ordered GaGeTe0.75S0.25 (Pm) / DFT-LDA (remark: doubtful: it includes the strain energy of another functional's geometry) / energy relative to the composition-weighted average of GaGeTe and GaGeS in their R-3m forms 7.521 meV atom⁻¹
Ga2Ge2TeS (P2/m) / r2SCAN+D3(BJ) (remark: doubtful: the cell and its end members may not have kept one structure) / energy relative to the composition-weighted average of GaGeTe and GaGeS in their R-3m forms 1.243 meV atom⁻¹